dissociation of adsorbed cyclo[C(CHCH)CHCHCHCH] into cyclo[C(CHC)CHCHCHCH]* and H* on Al/Ru-terminated RuAl(110) by r²SCAN+rVV10//rev-vdW-DF2 (remark: not checked against measurements; the slab's lower magnetic state isn't used) -> reaction energy (each species adsorbed separately) -0.18 eV
Mo(110)/m-HfO2(010)/Mo(110) stack with 5.6 extra O atoms per nm², O atom (bonded to 3 Hf at 2.06 to 2.17 Å and 1 Mg at 2.28 Å; bonded to the added Mg; 4.4 Å into the monoclinic HfO2(010) from the electrode's outer plane) at Mg on Hf's site (3.2 Å into the monoclinic HfO2(010) from the electrode's outer plane) in a stack by LAK ΔSCF on r²SCAN geometries (remark: atoms' shifts narrowly missed their lab check; one small model of the interface; the oxide's binding energies are probably too high) -> core-level O 1s binding energy (from the Fermi level, calibrated to one measured line) 530.64 eV